DFT results

| compound | symmetry | method | mean distance from Na to its 3 nearest neighbours [Å] |
|---|---|---|---|
| ordered Na1.75Li0.25O | Imm2, No. 44 | HSE06 | 2.275 |